Simulation summary

## CaTe, (110) film, ~9 Å thick
GGA-PBEsol results
IP: 4.4 eV

## ZrCl (R$\bar{3}$m), sheet, 1 ML
LDA results
energy of cleavage: 0.2 J/m²

## ordered Zr$_{0.5}$Ti$_{0.5}$O$_{2}$ (C2/m)
GGA-PBEsol results
closest atom–atom distance: 1.892 Å

## YNiSb (F-43m), neutral Ni-on-Sb antisite, 24-atom cell
B3LYP results
remark: doubtful: the moment doesn't fit the electron count, so bands are partly filled on this k-mesh
theoretical E$_{gap}$ (HOMO-LUMO): 0.000 eV
total magnetic moment per cell: 0.750 μB
largest local spin magnetic moment μ$_{spin}$: 0.637 μB

## (100) CeCu2SiGe surface (I4mm, no. 107), 4.1 Å film
GGA-PBE results
net magnetic moment μ: 0.2 μB/atom

## Mn3Ir2Al3 (P-6m2), Zn substituting for Al (9-fold site), 16.7% Zn
TPSS results
electronic density of states near the Fermi level (within about 0.4 eV): 0.462 states/eV per atom
total magnetic moment per cell: 22.37 μB
largest local spin magnetic moment μ$_{spin}$: 3.614 μB

## HfPtSe$_{2}$Te$_{2}$, neutral tellurium-on-selenium antisite (Te$_{Se}$) (next to 1 Hf and 2 Pt) in a sheet, relative to the pure elements, supercell of 36 atoms
r2SCAN+D3(BJ)-ATM results
remark: doubtful: it includes the strain energy of another functional's geometry
ΔE$_{f}$: 0.3 eV

## ordered Ga$_{0.5}$Al$_{0.5}$Sb (P3m1), antimony-site carbon (C$_{Sb}$) (site 5 of 6), 1-in-18 replacement
GGA-PBEsol results
lattice constant a: 4.248 Å
length of lattice vector c: 21.22 Å
average bond length at the dopant site (4 nearest neighbors): 2.046 Å
ΔV$_{atom}$/V$_{atom}$: -4.520 %

## AuAg, (11-20) film, ~9 Å thick ({110} of the parent cubic lattice), outermost Ag replaced by Zn
LDA results
electronic density of states near the Fermi level (within about 0.2 eV): 0.294 states/eV per atom

## ordered Hf$_{0.5}$Ti$_{0.5}$GeSi (F222)
r2SCAN+SOC results
electronic density of states near the Fermi level (within about 0.4 eV): 0.333 states/eV per atom

## VSi$_{2}$, (0001) film, thickness of about 8 Å, with substitution of the outermost V by Ti
GGA-PBE results
remark: doubtful
mean distance to the closest neighbouring atom: 2.519 Å
thickness d from the bottommost to the topmost atom: 6.580 Å
d$_{NN}$ between a substituted site and the rest of the film: 2.577 Å

## Fe2CoNi (Pmmm)
GGA-PBE results
atomic volume: 11 Å3/atom